Computed values

Calculations on the 13 O atoms (those within 4 Å of the defect) at interstitial H (charge -1; as H on metal; nearest metals Ga at 1.7 Å, Zn at 1.8 Å, Ga at 2.5 Å, In at 2.9 Å and In at 3.2 Å) in melt-quenched amorphous InGaZnO₄ (quench rate 3 K/ps) with r2SCAN meta-GGA (remark: not checked against measurements; a learned potential made the glass; usually not the lowest form at this charge; without the cell's charged background, about 0.2 eV higher per unit of positive charge) yield a mean initial-state ΔE_B(O 1s) relative to the same atoms with no defect of -0.16 eV.